Simulation summary

C2CuN2S2 (space group P21/c) was studied in HSE06+D3(BJ), where its lowest optical phonon at the zone centre (negative if imaginary) equals 27.27 cm⁻¹.

Rb3CdH5 (space group I4/mcm) was studied in revM06, where its computed band gap equals 5.7 eV.

Within SevenNet-0 (machine-learned potential), K2Ag2ThS4 (space group C2/m, no. 12) (ε_[100] = +1.6%, uniaxial) is found to have an energy relative to the unstrained cell of 1.045 meV/atom and a uniaxial stress, positive in tension of 0.812 GPa.

Within r2SCAN, HfTi2Fe6Sn3 (space group Immm, no. 71) is found to have a mean distance from Hf to its 8 nearest neighbours of 2.649 Å.

Within HSE12s, Y4Zr4Pb3Sb (space group I4mm, no. 107) is found to have a density of states within about 0.4 eV of the Fermi level of 0.597 states/eV per atom.

InAl2PAs2 (space group P3m1, no. 156) was studied in r2SCAN, where its shear modulus (Hill average) equals 40.15 GPa, its Young's modulus (Hill average) equals 101.9 GPa, its elastic constant C11 equals 133.9 GPa, its elastic constant C12 equals 46.10 GPa and its elastic constant C13 equals 38.57 GPa.

Within SevenNet-l3i5 (machine-learned potential), ScAgZn2 (space group Fm-3m, no. 225) (remark: without LO-TO splitting) is found to have a top optical phonon of 183 cm-1.

Within optB88-vdW, LaAlSe2 (space group Pmn21, no. 31) is found to have a computed smallest direct gap of 1.339 eV.

ScZrRuCu (space group P4mm, no. 99) was studied in r2SCAN (remark: doubtful), where its mean Fermi velocity equals 4.070 10⁵ m/s.

Within PET-OMAD-S (machine-learned potential), Nb2CSi (space group P63/mmc) is found to have an energy of formation of -0.6 eV/atom.

HfFeGa5 (space group P4/mmm) (-3.6% uniaxial strain along [100]) was studied in PBEsol+DMFT, where its largest lasting moment of a d shell in the paramagnet equals 0.232 μB, its largest instantaneous moment of a d shell equals 1.680 μB and its mass enhancement of the quasiparticles equals 1.198.

Within GFN1-xTB (tight binding), ordered Ga0.25Al0.75P0.25As0.75 (space group Cm, no. 8) (-0.5% isotropic strain within the (010) plane) is found to have a volume of 22 Å³/atom.